Simulation summary

DFT-HSE06 run on 4H-carborundum, (O_i–Al_Si) defect complex, charge-state-specific ground-state geometry (remark: not checked against measurements) finished: lowest diagonal component of the elastic dipole tensor in its principal axes, for charge state -1 and a Fermi level at the valence band edge (positive if it swells the crystal) = 10.5 eV, P_2 (principal elastic dipole components ordered P_1 ≤ P_2 ≤ P_3, positive = expansive), q = -1, E_F = E_VBM = 11.8 eV, highest principal component of the elastic dipole tensor, P_max (charge state -1, Fermi level at the valence band maximum, positive for expansion of the host) = 37.5 eV
r2SCAN+rVV10 with HSE06 band edges run on Al2SbAs in P-4m2, interstitial Mn, an ordered alloy (remark: a lower state may be missing) finished: 0–0 transition energy for hole capture starting from charge state +1 = 0.75 eV, reorganisation energy λ for hole capture by a centre of charge +1 = 0.17 eV, average phonon energy for hole capture in charge state +1 = 34 meV, lower bound on the Huang–Rhys factor S for hole capture in charge state +1 = 5.0, ΔE_b (classical, nonradiative hole capture, q = +1) = 0.50 eV, full width at half maximum of the emission band at 300 K for hole capture at charge +1 = 0.24 eV
DFT-PBEsol run on alpha-cristobalite SiO2 (101) surface carrying 4.9 × 10¹⁴ single silanols/cm², band of the scissor of CH2 bonded to C and N (mixed with the antisymmetric deformation of CH3 bonded to C; 2 modes per cell) at the reacting site after the step O-H* + SiMe3(NEt2) → O-SiMe2(NEt2)* + CH4, 1.6 nm² per periodic cell (remark: not checked against measurements; the product may have lower forms) finished: integrated IR absorption intensity per cell, polarised along the surface normal = 1.5 km/mol
DFT-r2SCAN run on amorphous indium zinc oxide with an atomic In:Zn ratio of 1:1, O atom (bonded to 4 Zn; 3.34 Å from the defect) at an O vacancy with one H 2.2 Å away (charge -1; as H on metal; the missing O was bonded to 2 In and 1 Zn; the metals nearest to the vacant site are Zn at 1.7 Å, In at 1.7 Å, In at 1.9 Å, Zn at 3.1 Å and Zn at 3.5 Å) (remark: such values missed their lab check; a learned potential made the glass; it may ionize in a larger cell; metals trap two of the electrons, and in HSE06 such forms are almost never as stable as charge +1) finished: ¹⁷O quadrupolar coupling constant C_Q = 1.60 MHz, quadrupolar asymmetry parameter η_Q = 0.42